When La4Tl2O (space group I4/mmm) is calculated with DFT-r2SCAN, the D(E) averaged from about 0.2 eV below to about 0.2 eV above EF is 0.571 states/eV per atom, the G_Hill is 27.38 GPa, the Young's modulus (Voigt–Reuss–Hill average) is 71.08 GPa, the c11 is 113.1 GPa, the c12 is 39.42 GPa and the c13 is 37.36 GPa. When Ba2Ca2LiZn (space group Amm2) is calculated with DFT-r2SCAN, the D(E) averaged from about 0.2 eV below to about 0.2 eV above EF is 0.933 states/eV per atom.